{"compound": "Cs2PdAuO4", "space_group": "Amm2", "method": "DFT-r2SCAN", "number of 5p electrons per cesium atom in filled states": 5.9, "centre of gravity of the occupied Cs 5p states with respect to the top of the valence band [eV]": -7.98, "number of 4d electrons per palladium atom in filled states": 8.3, "centre of gravity of the occupied Pd 4d states with respect to the top of the valence band [eV]": -2.75, "number of 5d electrons per gold atom in filled states": 8.7, "centre of gravity of the occupied Au 5d states with respect to the top of the valence band [eV]": -4.69}
{"compound": "La2RhIrP2O2", "space_group": "P-4m2", "method": "DFT-r2SCAN", "wavelength at the reflectance minimum [nm]": 420, "reflectance at the dip [%]": 31}
{"compound": "YMgPt4Si2", "space_group": "Amm2", "method": "DFT-r2SCAN", "L*": 74, "a* coordinate in CIELAB color space": 3, "CIELAB b*": 2, "C* value in CIELAB color space": 3}
{"compound": "Cs2Sb3O(PO4)3", "space_group": "P-1", "method": "r2SCAN shifted to the HSE06 gap", "refractive index in the long-wavelength limit": 1.75, "ε_inf": 3.05, "RI at 589 nm": 1.78, "double refraction at long wavelengths": 0.030, "birefringence Δn at 589 nm": 0.033, "constringence": 36}
{"compound": "Ca2FeRuB2", "space_group": "P-4m2, tetragonal", "method": "r2SCAN+rVV10", "spectral width of the hyperbolic regime [eV]": 0.00, "average interband contribution to Im(ε) in the 800–2500 nm range": 27}
{"compound": "ZrZn2Ga3", "space_group": "Cmmm, orthorhombic", "method": "DFT-r2SCAN", "mean Zr Bader volume [Å3]": 15.0, "mean Zn Bader volume [Å3]": 14.9, "mean Ga Bader volume [Å3]": 17.5}
{"compound": "Zn12In", "space_group": "I4/mmm", "method": "DFT-r2SCAN", "imaginary part of the interband dielectric function at 3 eV": 7.1, "imaginary part of the interband dielectric function at 5 eV": 1.6}
{"compound": "C6H4CdNO5P", "space_group": "P21/c, monoclinic", "method": "r2SCAN+rVV10", "me* [m₀]": 6.80}
{"compound": "CaMgZn2Ga2", "space_group": "P-3m1, trigonal", "method": "DFT-r2SCAN", "mean Ca Bader volume [Å3]": 14.5, "mean Mg Bader volume [Å3]": 6.4, "mean Zn Bader volume [Å3]": 21.7, "mean Ga Bader volume [Å3]": 25.4}
{"compound": "SrMgAg4Ga2", "space_group": "R-3m, rhombohedral", "method": "DFT-r2SCAN", "bulk modulus [GPa]": 58}
{"compound": "UTa2OS6Cl6", "space_group": "P-1, triclinic", "method": "r2SCAN+rVV10", "elastic stiffness constant C11 [GPa]": 30.1, "elastic stiffness constant C12 [GPa]": 7.7, "elastic stiffness constant C13 [GPa]": 13.7, "elastic stiffness constant C22 [GPa]": 23.2, "elastic stiffness constant C23 [GPa]": 10.6, "elastic stiffness constant C33 [GPa]": 18.9}
{"compound": "Ba2HIO6", "space_group": "Cm", "method": "DFT-r2SCAN", "energy offset between the first and second valence bands [eV]": 0.13}
{"compound": "Y8CN3S3", "space_group": "R-3m, rhombohedral", "method": "DFT-r2SCAN", "imaginary part of the interband dielectric function at 0.5 eV": 38, "imaginary part of the interband dielectric function at 0.75 eV": 14, "imaginary part of the interband dielectric function at 1 eV": 7.5, "imaginary part of the interband dielectric function at 1.25 eV": 4.8, "imaginary part of the interband dielectric function at 1.5 eV": 3.8, "imaginary part of the interband dielectric function at 2 eV": 4.1}
{"compound": "Sr3CaBi2", "space_group": "Ibam", "method": "DFT-HSE06", "largest sphere-integrated Ca moment magnitude [Bohr magnetons]": 0.23, "largest sphere-integrated Sr moment magnitude [Bohr magnetons]": 0.20}
{"compound": "InTeS", "space_group": "Cmcm, orthorhombic", "method": "DFT-HSE06", "calculated electronic band gap [eV]": 0.00}
{"compound": "C10H10N2O7S2Zn2", "space_group": "C2/c", "method": "r2SCAN+rVV10", "formation energy from the elements [eV per atom]": -0.53}
{"compound": "Ba2NbWN5", "space_group": "Cmc21, orthorhombic", "method": "DFT-r2SCAN", "principal EFG component Vzz at the Nb site [×10²¹ V/m²]": 8.03, "asymmetry parameter of the electric field gradient at Nb": 0.90, "Nb quadrupolar coupling constant CQ (absolute value) [MHz]": 62.1, "highest Nb NQR frequency [MHz]": 9.64, "principal EFG component Vzz at the W site [×10²¹ V/m²]": -22.1, "asymmetry parameter of the electric field gradient at W": 0.52}
{"compound": "GaCm3Br3", "space_group": "Pm-3m, cubic", "method": "DFT-HSE06", "calculated electronic band gap [eV]": 0.00}
{"compound": "BaPdCl4", "space_group": "Pbcn, orthorhombic", "method": "r2SCAN+rVV10 shifted to the HSE06 gap", "lowest photon energy with direct absorption coefficient α_dir ≥ 1 μm⁻¹ [eV]": 3.40, "calculated onset energy in excess of the band gap Eg [eV]": 0.48, "lowest photon energy with direct absorption coefficient α_dir ≥ 10 μm⁻¹ [eV]": 3.97, "direct absorption coefficient at 589 nm [per μm]": 0.00, "ideal PCE at 0.5 μm absorber thickness (direct transitions only) [%]": 2.2}
{"compound": "LaYZn2As2O2", "space_group": "P4mm, tetragonal", "method": "DFT-r2SCAN", "slope of Eg versus pressure [meV/GPa]": -8.0, "calculated band gap volume deformation potential [eV]": 0.61, "calculated V(∂Eg^dir/∂V) [eV]": 0.61, "bulk modulus [GPa]": 76.4}
{"compound": "WRh9Ga2", "space_group": "P4/mmm, tetragonal", "method": "DFT-r2SCAN", "L*": 85, "a* coordinate in CIELAB color space": -1, "CIELAB b*": 0.00, "C* value in CIELAB color space": 1}
{"compound": "LaGeSbO6", "space_group": "P312", "method": "DFT-r2SCAN", "electron DOS effective mass [m₀]": 0.50, "effective DOS Nc (T = 300 K) [cm⁻³]": 8.9e+18, "energy separation to the next conduction band [eV]": 0.95, "hole effective mass mh* [m₀]": 3.4, "hole DOS effective mass [m₀]": 12, "effective density of states in the valence band at 300 K [cm⁻³]": 1e+21}
{"compound": "Eu2(SO4)3", "space_group": "R-3c, rhombohedral", "method": "r2SCAN shifted to the HSE06 gap", "refractive index in the long-wavelength limit": 1.57, "ε_inf": 2.48, "RI at 589 nm": 1.63, "double refraction at long wavelengths": 0.028, "birefringence Δn at 589 nm": 0.049, "constringence": 8.7}
{"compound": "CrAgAu6", "space_group": "P4/mmm", "method": "DFT-r2SCAN", "intensity reflection coefficient at 450 nm [%]": 53, "intensity reflection coefficient at 550 nm [%]": 63, "intensity reflection coefficient at 633 nm [%]": 74, "intensity reflection coefficient at 650 nm [%]": 75}